First-principles data

1. KCdGeAs2 [P-1]: MPB, on r²SCAN+rVV10 with the gap of HSE06 (remark: the shortest wavelength that was tried) shortest wavelength at which a waveguide's dispersion is anomalous 1039 nm
2. YZnGe [P63/mmc, No. 194]: r²SCAN computed band gap 0.00 eV